First-principles data

Co7 Fe9 (Pm3̄m, no. 221), (111) slab, outermost layer FeCo₃, subsurface 4 Fe
functional: r2SCAN
vacuum work function: 3.88 eV